Calculated properties

Crystal	Space group	Case	Functional	Remark	Result
single interstitial P atom in a-Hf41Si11N48	-	initial guess: largest voids, structure relaxed, mean across sites	DFT (r2SCAN)	a learned potential made the glass	net atomic charge of P from Bader analysis, saddle point of the easiest hop -1.50 e; Bader volume of P at the saddle point of the lowest-barrier hop 26.3 Å^3; magnetic moment of P at the saddle point of the lowest-barrier hop 0 μB; distance between P and the closest neighboring atom at the saddle point of the lowest-barrier jump 2.30 Å
hydroxyl-covered monoclinic HfO2(-111) with OH densities of 2.3 nm⁻² (terminal) and 2.3 nm⁻² (bridging)	-	P atom (bonded to 3 Cl) of intact adsorbed PCl3, θ = 0.76 nm⁻²	r²SCAN on r²SCAN+rVV10 geometries	at best metastable, as a reacted form is lower; less sure, as electrons probably drifted into a level that the hole pulls down	Bader charge on core-ionised P, counting the hole's positive charge 0.96 e; increase in the adsorbate's Bader electron population with the core hole (an overestimate of the charge transfer) 0.29
cubic GaP	-	Ga-site Ag (Ag_Ga), in the q = -2 charge state	DFT (r2SCAN)	-	P Bader charge (mean of 4 atoms, 2.4 Å from defect centre) -0.72 e; Ga Bader charge (mean of 11 atoms, 3.8 Å from defect centre) 0.79 e
alpha-quartz GeO2	P3121	N on O's site next to P on Ge's site, charge 0, atom: P with 1 N at 1.54 Å and 3 O at 1.58 to 1.59 Å, part of the defect	DFT (r2SCAN)	-	QTAIM atomic charge of P in the ground state 3.70 e
IrSi	Pnma	P migration by the interstitial mechanism, at rest P takes a site of Si and pushes that atom out, at the highest saddle for diffusion in three dimensions, P next to 4 Si and 6 Ir, host Si displaced off the lattice sites	DFT (r2SCAN)	-	q_Bader(P) -0.23 e; Bader atomic volume of phosphorus 11.2 Å^3
zircon (ZrSiO4)	-	La–P complex (La_Zr–P_Si), charge 0, atom: P with 4 O at 1.53 to 1.55 Å, part of the defect	DFT (r2SCAN)	-	QTAIM atomic charge of P in the ground state 3.76 e
MoP	P-6m2, no. 187	isostructural with WC	DFT (r2SCAN)	-	Bader atomic charge on P, site with 6 Mo neighbours -0.78 e; Bader atomic charge on Mo, site with 6 P neighbours 0.78 e
TiAlN2	I4_1/amd, no. 141	diffusion of interstitial P, P replacing N by kick-out at equilibrium, rate-limiting saddle for three-dimensional diffusion, P first shell 2 N + 1 Al + 1 Ti, Al host atoms displaced off ideal sites	DFT (r2SCAN)	-	q_Bader(P) 0.19 e; Bader atomic volume of phosphorus 10.7 Å^3
zincblende InP	F-43m, no. 216	Be–P complex (Be_In–P_In), charge -1, atom: P with 4 P at 2.29 to 2.85 Å, part of the defect	DFT (r2SCAN)	-	QTAIM atomic charge of P in the ground state 0.13 e; Bader charge difference Δq of P (defective minus pristine crystal) 0.95 e
Ni2Al3	P-3m1, no. 164	interstitial P (P_i), most stable configuration, P on the site of a displaced Al atom, 6 Ni and 4 Al neighboring P, host Al left off lattice positions	DFT (r2SCAN)	-	q_Bader(P) -0.72 e; Bader atomic volume of phosphorus 15.6 Å^3
zircon-type HfSiO4	-	F–P complex (F_O–P_Si), charge 0, atom: P with 3 O at 1.57 to 1.59 Å and 1 Si at 2.33 Å, part of the defect	DFT (r2SCAN)	-	QTAIM atomic charge of P in the ground state 2.29 e